Q: What does DFT (PBEsol) give for Hf substituting for Nb (6-fold site) in Nb3B2 (space group P4/mbm) (1 in 18) (remark: doubtful: it includes the strain energy of another functional's geometry)?
A: The energy of substitution is 0.29 eV.

Task: estimate the DFT (PBE) result for a two-dimensional crystal of hexagonal MoSeTe (space group P6₃mc, hexagonal) (2 monolayers).
Answer: computed smallest direct gap 0.728 eV